Computed values

Compound, Symmetry, Method, Result
InGaMgO4, No. 160, PBEsol, static permittivity 10
copper antimony ditelluride, No. 65, PBEsol, bulk modulus 68 GPa